{"formula": "the second transition state in the aqueous cleavage of the Si-O bond of Si-OH at a corner of the cube Si8O12, whose other corners bear H (a cluster model of SiO2) by H3PO4", "case": "3 further explicit waters, etchant at 1 mol/L, associative path; at this point: 3 H transfers", "xc": "ωB97M-V/SMD//B3LYP-D4", "remark": "a structure keeps a stray imaginary mode; the vibrations don't confirm a saddle", "Si-O Wiberg bond order (bond to the leaving group)": 0.58, "intrinsic atomic orbital charge on the central Si [e]": 1.90, "intrinsic atomic orbital charge on the leaving O [e]": -0.73}
{"formula": "a-HfO2-coated a-InGaZn4O7", "case": "Ga atom (bonded to 4 O at 1.82 to 1.93 Å; 2.8 Å from the defect's centre; 0.8 Å into the amorphous InGaZn4O7 from the interface) at an O vacancy (charge +2; 0.6 Å into the amorphous InGaZn4O7 from the interface) in a stack", "xc": "HSE", "remark": "one small model of the interface; includes a wider rearrangement of the stack", "intrinsic-atomic-orbital (IAO) charge of Ga (ground state) [e]": 0.98}
{"formula": "Si0.5Ge0.5(100) in which the dimer Si carries OH and the dimer Ge carries H, alternating sides along the row", "case": "band of the Mo-Cl stretch of Cl bonded to Mo (mixed with the skeletal bend at Mo bonded to Cl and three O; one mode per cell) at the reacting site after the step O-H* + MoO2Cl2 → O-MoO2Cl* + HCl, simulation cell of 1.2 nm²", "xc": "rev-vdW-DF2", "remark": "not checked against measurements; one random arrangement of the alloy; the product may have lower forms", "infrared intensity (per cell, field normal to the surface) [km/mol]": 34}
{"formula": "tantalum trialuminide (TaAl3)", "sg": "I4/mmm, No. 139", "case": "D0₂₂, uniaxial tension along [111], other stresses relaxed", "xc": "RPBE", "remark": "the same calculation in r2SCAN missed its lab check; in r2SCAN an instability sets in before the peak", "ideal tensile strength (first peak of the true stress) [GPa]": 19.4}
{"formula": "palladium adatom on iridium (111)", "xc": "transition-state theory on RPBE with r²SCAN+rVV10's prefactor", "remark": "the same calculation in r2SCAN+rVV10 missed its lab check on barriers; only a scale, as the barrier is under 3 kT", "rate per path of hopping in the easiest direction (400 °C) [s⁻¹]": 1.1e+11}
{"formula": "tetragonal (P42/nmc) Hf0.5Zr0.5O2 with La on 6.25% of the cation sites and W on 3.12% of the cation sites", "case": "stress-free, one quasi-random Zr15Hf14La2WO64 cell", "xc": "LDA", "remark": "not checked against measurements", "mean optical permittivity": 5.42}
{"formula": "one Mg atom on a free-standing trigonal-prismatic (1H) MoTe2 monolayer lacking one Te atom in the upper face and the Te atom directly beneath it", "xc": "r²SCAN+rVV10", "remark": "this method missed its lab check; may not be converged", "energy relative to the free atom (at the transition state for passing through) [eV]": -0.78, "energy relative to bulk Mg (at the transition state for passing through) [eV]": 1.03, "energy relative to an adatom on the pristine sheet (at the transition state for passing through) [eV]": -0.43}
{"formula": "orthorhombic Pmc2₁ MgZnO2 with Hf at 1.3×10²¹ cm⁻³ on 6.25% of Mg sites", "case": "ordered alloy, periodically repeated neutral dopants, lattice constants fixed at the undoped r2SCAN values, no SOC", "xc": "r²SCAN", "remark": "not checked against measurements", "Fermi level above the conduction band edge (undoped host with as many electrons in jellium) [eV]": 1.576}
{"formula": "(2×1)-reconstructed Si(100) surface with each dimer atom capped by one Br", "case": "Al atom (in CH3AlCl; bonded to C and Cl, and to Br of the surface) of reacted AlMe2Cl (split into CH3AlBrCl (with Br from the slab, with no bond to the surface) and CH3 (on Si)), adsorbed at a surface density of 0.85 × 10¹⁴ per cm²", "xc": "PBEsol ΔSCF on r²SCAN+rVV10 geometries", "remark": "its lab check passed, but had no case like this; its calibration, in a metal, may not carry over; other products may be lower", "core-level Al 2p3/2 binding energy (from the vacuum level of the adsorbate-free surface, calibrated to one measured line) [eV]": 79.35}
{"formula": "O_i near the Al2O3/GaAs(001) interface with Ga termination", "case": "1.0 Å into the amorphous Al2O3 from interface 2, the lower cation-terminated (001) face of GaAs against Al2O3, bonded to 1 Al + 2 Ga at charge +2, bonded to 1 Al + 2 Ga at charge -2", "xc": "TASK", "remark": "one site in one model; includes a wider rearrangement of the stack; the defect moves or rebonds away from this site; not converged with the cell's size; the same calculation in HSE06 missed its lab check", "transition level above valence band of GaAs (0/-2) [eV]": 0.57}
{"formula": "SiHCl3 adsorbed on Ni-terminated δ-Ni2Si(100) (axes b < a < c) precovered with 22.9 Ni per nm²", "case": "A = 1.05 nm²", "xc": "RPBE//rev-vdW-DF2", "remark": "the same calculation in rev-vdW-DF2 missed its lab check on clean surfaces; an adsorbed state may be short-lived; it may split as it lands; it binds differently on the clean surface", "change in adsorption energy from the clean surface (positive if weaker) [eV]": 0.60}
{"formula": "fluorinated monoclinic HfO2(001), with 7.6 bridging F per nm²", "case": "surface Hf atom (bonded to 4 O and 2 F, and to O of the adsorbate; 1.0 Å below the adsorbate-free surface's top heavy atom) beside intact adsorbed H2O, coverage 0.95 per nm²", "xc": "PBEsol ΔSCF on r²SCAN+rVV10 geometries", "remark": "its lab check passed, but had no case like this; one of several forms of this termination; the surface is metastable, as it has a lower form; less sure for a transition metal in a compound", "core-level Hf 4f7/2 binding-energy shift (relative to the substrate's own line) [eV]": 0.20}
{"formula": "outward migration of atomic boron at the aluminum-terminated (100) surface of NiAl", "case": "1.5 B atoms/nm², from the most stable subsurface site within 2.15 Å of the surface to the most stable surface site", "xc": "BEEF-vdW on rescaled rev-vdW-DF2 geometries", "remark": "not checked against measurements; a host atom moved far off its site; metastable, as a structure with a displaced host atom lies lower; the saddle leads to a state with a displaced host atom", "overall barrier (without zero-point energy) [eV]": 0.35}
{"formula": "tantalum nitride (TaN)", "sg": "P-62m, No. 189", "case": "ε-phase, shear on the (01-10) plane in the [0001] direction, all other stresses relaxed", "xc": "r²SCAN", "remark": "past the first instability in r2SCAN", "stiffness of the softest long-wavelength acoustic wave (at 21% shear strain) [GPa]": -1339.7}
{"formula": "single tin adatom supported on monolayer SnS2 in the 1T phase", "xc": "GGA-PBEsol", "remark": "the same calculation in r2SCAN+rVV10 missed its lab check on metal adatoms", "adsorption energy from the free atom (negative if bound) [eV]": -2.927}
{"formula": "amorphous In-Ga-Zn oxide (In:Ga:Zn = 2:1:2)", "case": "In atom (bonded to 5 O at 2.08 to 2.25 Å), defect-free, quenched sample 6", "xc": "r²SCAN with semicore states", "remark": "such values missed their lab check, which had only other elements; a learned potential made the glass", "quadrupole coupling C_Q of ¹¹⁵In [MHz]": 146}
{"formula": "calcium fluoride (CaF2)", "sg": "Fm-3m, No. 225", "case": "Al(i) migration, path: the lowest for long-range travel, charge +1", "xc": "r²SCAN", "remark": "not checked against measurements", "migration barrier [eV]": 1.23}
{"formula": "*CH2CHCH + *O → *CHCHCH + *OH on Pt(111)", "xc": "optB88-vdW//rev-vdW-DF2", "remark": "the same calculation in rev-vdW-DF2 missed its lab check", "activation barrier from the separately adsorbed reactants [eV]": 1.26}
{"formula": "dissociation of adsorbed Co(CO)3(NO) into adsorbed Co(CO)2(NO) and CO on Si-terminated CoSi2(111) with 5.4 preadsorbed Co atoms per nm²", "case": "A = 1.12 nm²", "xc": "r²SCAN+rVV10//rev-vdW-DF2", "remark": "the same calculation in rev-vdW-DF2 missed its lab check on clean surfaces' barriers; may include the slab's own magnetism; an adsorbed state may be short-lived; it may split as it lands; no saddle was found on the path; the top lies below the separated reactants or products", "energy of the proposed path's top above the adsorbed reactant [eV]": -0.03}
{"formula": "gas-phase electron-impact dissociative ionization of WCl5·THF to neutral WCl4·THF + Cl⁺, with 2 electrons outgoing", "case": "thf: tetrahydrofuran", "xc": "r²SCAN-D4//ωB97X-D3(BJ)", "remark": "not checked against measurements", "thermochemical threshold energy at 0 K [eV]": 16.06}
{"formula": "phosphorus-doped oxide (PSG) with 1 P per 8 Si (Si32P4O74 cell)", "case": "reaction P-O + CH3OH → P-OCH3 + H-O of one molecule with one P-O bond, attack on P in one PO4 unit, breaking a representative 1.56 Å bond to the O that bridges 1 P and 1 Si at 124°", "xc": "PBE0-D3(BJ) on r²SCAN+rVV10 geometries", "remark": "the same calculation in r2SCAN+rVV10 missed its lab check on reaction energies; the glass is a bond-switching model; the search may have missed a lower form", "reaction energy (from the free gas and the empty glass, negative if favourable) [eV]": 1.28}
{"formula": "monoclinic zirconia", "sg": "P21/c, No. 14", "case": "Zr-site Sc paired with Zr-site Ti (Sc(Zr)–Ti(Zr)), charge -1, atom: Ti with 7 O at 1.83 to 2.37 Å, part of the defect", "xc": "PBEsol ΔSCF on r²SCAN geometries", "remark": "such values missed their lab check, which had only other elements", "core-level Ti 2p binding-energy shift (relative to Ti on Zr's site at charge 0) [eV]": -0.26}
{"formula": "a-InGaO (In:Ga = 3:1)", "case": "In atom (neighbours O at 2.09, 2.09, 2.15, 2.17 and 2.19 Å; H at 1.92 Å; nearest metal In at 3.02 Å; 1.92 Å from the defect) at interstitial H (charge -1; as H on metal; nearest metals In at 1.9 Å, In at 1.9 Å, In at 2.4 Å, In at 3.1 Å and In at 3.2 Å)", "xc": "LAK ΔSCF on r²SCAN geometries", "remark": "not checked against measurements; a learned potential made the glass; usually not the lowest form at this charge; without the cell's charged background, about 0.2 eV higher per unit of positive charge", "core-level In 3d binding-energy shift (relative to its element's mean in the defect-free film) [eV]": -0.67}
{"formula": "gaseous ScCl2(OiPr)", "case": "name: dichloro(isopropoxo)scandium", "xc": "G0W0@ωB97X-D3(BJ)//ωB97X-D3(BJ)", "remark": "not checked against measurements", "binding energy of occupied level 7 (counted from the highest, with levels of like energy grouped) [eV]": 12.6, "binding energy of occupied level 8 (counted from the highest, with levels of like energy grouped) [eV]": 13.4, "binding energy of occupied level 9 (counted from the highest, with levels of like energy grouped) [eV]": 14.0, "binding energy of occupied level 10 (counted from the highest, with levels of like energy grouped) [eV]": 14.3, "binding energy of occupied level 11 (counted from the highest, with levels of like energy grouped) [eV]": 15.3, "binding energy of occupied level 12 (counted from the highest, with levels of like energy grouped) [eV]": 15.9}
{"formula": "SiO2 on Si(001)", "case": "Si dangling bond (backed by three Si, a centre of the Pb family) near the interface, 0.9 Å into the Si from interface 1, total charge 0, reaction: Si-F + H2O → Si-OH + HF", "xc": "RPBE", "remark": "one path at one site in one model; the reactants have a lower arrangement; the products have a lower arrangement; not checked against measurements", "reaction energy (final less initial state) [eV]": -0.06}
{"formula": "pristine GaAs(110)", "case": "surface Ga atom (bonded to 3 As, and to O of the adsorbate; 0.5 Å below the adsorbate-free surface's top heavy atom; one of 2 alike) beside intact adsorbed O2, adsorbed at a surface density of 0.74 × 10¹⁴ per cm²", "xc": "r²SCAN+rVV10", "remark": "a bond of the surface opens", "shortest bond length Ga-As [Å]": 2.44, "longest bond length Ga-As [Å]": 2.52, "bond length Ga-O (to the adsorbate) [Å]": 2.15}
{"formula": "Al_Ti in a-Ti42Si8N50", "case": "arithmetic mean over sites", "xc": "r²SCAN", "remark": "not checked against measurements; a learned potential made the glass; only 2 sites gave a value; sites were chosen for an easy hop of the host's atom", "binding energy to a neighbouring Ti vacancy (positive if they attract) [eV]": 0.15, "activation energy of the vacancy hop relative to Ti's own (barrier difference less binding) [eV]": -0.61}
{"formula": "galena (lead sulfide)", "case": "Pb-site Hf (Hf(Pb)), growth conditions chosen to minimise the dopant's formation energy, chemical potentials of -2.83 eV (Hf) and 0 eV (Pb) referenced to the elements", "xc": "r²SCAN+rVV10 with HSE06 band edges + a hydrogenic model with r²SCAN's band mass", "remark": "not checked against measurements", "formation energy with Fermi level at valence band top (charge +1) [eV]": -0.16, "formation energy with Fermi level at valence band top (charge 0) [eV]": 0.64}
{"formula": "bare rutile TiO2(110)", "case": "surface Ti atom (bonded to 5 O, and to Cl of the adsorbate; 0.9 Å below the adsorbate-free surface's top heavy atom) beside reacted MoO2Cl2 (split into ClMoO2 (on O and Ti) and Cl (on Ti)), coverage 0.87 per nm²", "xc": "r²SCAN+rVV10", "remark": "other products may be lower", "shortest bond length Ti-O [Å]": 1.94, "longest bond length Ti-O [Å]": 2.29, "bond length Ti-Cl (to the adsorbate) [Å]": 2.22}
{"formula": "gas-phase abstraction Mo((CH3)3CN)2(N(CH3)2)2 + CH3 → Mo(CH3C(CH2)(CH3)N)((CH3)3CN)(N(CH3)2)2 + CH4", "xc": "PBE0-D3(BJ)//ωB97X-D3(BJ)", "remark": "the same calculation in ωB97M-V missed its lab check on transition metals' reaction enthalpies; a species has a lower, rearranged form", "reaction enthalpy at 298 K [kJ/mol]": -11.7}
{"formula": "(111)-oriented TiN with one NH on every N site of the next growth layer", "case": "surface N atom (bonded to 3 Ti, and to Al of the adsorbate; level with the adsorbate-free surface's top heavy atom) beside the adsorbed product of the step N-H* + AlMe3 → N-AlMe2* + CH4, adsorbed at a surface density of 1.08 × 10¹⁴ per cm²", "xc": "r²SCAN on r²SCAN+rVV10 geometries", "remark": "an idealized termination; the product may have lower forms", "Bader charge of N (ground state) [e]": -1.72, "Bader charge of N (with the core hole, counting its charge) [e]": -1.46}
{"formula": "amorphous oxide with a metal composition of In:Ga:Zn = 1:1:2", "case": "O atom (bonded to 3 In and 1 Zn; 3.98 Å from the defect) at interstitial H (charge +1; as a hydroxyl; nearest metals Zn at 2.4 Å, Zn at 2.6 Å, Zn at 2.8 Å, Ga at 2.9 Å and In at 3.0 Å)", "xc": "r²SCAN", "remark": "not checked against measurements; a learned potential made the glass; includes a lasting rearrangement of the glass; without the cell's charged background, about 0.2 eV higher per unit of positive charge; with the core hole its sign may differ", "initial-state O 1s binding-energy shift (relative to its element's mean in the defect-free film) [eV]": -0.15, "initial-state O 1s binding-energy shift (relative to the same atom without the defect) [eV]": 0.19}